DFT results

* Si21.5B16.9O48N13.6 glass: r2SCAN with HSE06's shift (remark: a learned potential made the glass) theoretical Tauc gap 6.23 eV, refractive index at 633 nm 1.540
* GeTeSe glass (atomic ratio Ge:Te:Se = 18:69:13): r2SCAN with HSE06's shift (remark: a learned potential made the glass; this method failed a lab check: Tauc gap, between like materials) theoretical Tauc gap 0.769 eV
* Al34.4Si4.7O60.9 glass: r2SCAN with HSE06's shift (remark: a learned potential made the glass) theoretical Tauc gap 5.70 eV, refractive index at 633 nm 1.651
* Si16.9B7.4P7.1Al2.4O66.2 glass: r2SCAN with HSE06's shift (remark: a learned potential made the glass) theoretical Tauc gap 7.70 eV, refractive index at 633 nm 1.490
* Ta15Ti10.5Nb4.5O69.9 glass: r2SCAN with HSE06's shift (remark: a learned potential made the glass) theoretical Tauc gap 4.27 eV, refractive index at 633 nm 2.194
* amorphous Sb36As25Se25Te14: r2SCAN with HSE06's shift (remark: a learned potential made the glass; this method failed a lab check: Tauc gap, between like materials) theoretical Tauc gap 0.706 eV
* La18.2Zr11.3Hf6.9O63.6 glass: r2SCAN with HSE06's shift (remark: a learned potential made the glass) theoretical Tauc gap 5.26 eV, refractive index at 633 nm 2.084
* Si32.5Al3.6O51.1N12.8 glass: r2SCAN with HSE06's shift (remark: a learned potential made the glass) theoretical Tauc gap 6.25 eV, refractive index at 633 nm 1.610
* GeTeS glass (atomic ratio Ge:Te:S = 9:41:50): r2SCAN with HSE06's shift (remark: a learned potential made the glass; this method failed a lab check: Tauc gap, between like materials) theoretical Tauc gap 0.930 eV
* SbTeSe glass (atomic ratio Sb:Te:Se = 28:44:28): r2SCAN with HSE06's shift (remark: a learned potential made the glass; this method failed a lab check: Tauc gap, between like materials) theoretical Tauc gap 0.712 eV
* amorphous Sb25Ge7Se68: r2SCAN with HSE06's shift (remark: a learned potential made the glass; this method failed a lab check: Tauc gap, between like materials) theoretical Tauc gap 1.41 eV
* Si23Ca22.1O28.6N26.4 glass: r2SCAN with HSE06's shift (remark: a learned potential made the glass) theoretical Tauc gap 4.59 eV, refractive index at 633 nm 1.874